First-principles data

formula & symmetry & case & theory & result \\
\hline
potassium niobium oxide & R-3, #148 & - & DFT (LDA) & calculated band-gap energy 3.94 eV \\
MgBe2S3 & Cc & - & DFT-PBEsol & V/N 16.6 Å3/atom \\
MnAlSn & Pnma & +1.6% biaxial strain in the (001) plane, other dimensions held & DFT-r2SCAN & calculated direct gap E$_g$,dir 0.842 eV \\
ScPdAs & F-43m & - & SevenNet-l3i5+D3(BJ) (machine-learned potential) & shear modulus (VRH average) 16.26 GPa; VRH Young's modulus 46.82 GPa; C11 138.3 GPa; C12 124.1 GPa; C44 28.06 GPa; ν$_H$ 0.439 \\
Al1 Cu1 In4 Te8 & P-42m, #111 & - & DFT-HSE06 & lowest zone-center optical phonon frequency (negative if imaginary) 37.63 cm-1 \\
Ca2 P2 S1 Sr2 & I4/mmm, #139 & - & PET-OMat-S (machine-learned potential) & V/N 29.4 Å3/atom \\
Ni3C & R-3c & +2% uniaxial strain along [11-20] & MACE-MPA-0 (machine-learned potential) & V/N 9.8 Å3/atom \\
Hf1 P2 V3 & I4mm, #107 & -0.75% biaxial strain parallel to (110) & MS-B86bl & density of states N(E) averaged over approximately E$_F$ ± 0.2 eV 0.700 states/eV per atom; E(ε) − E(0) 2.445 meV atom⁻¹; average of the two in-plane principal stresses (tension taken as positive) -3.547 GPa \\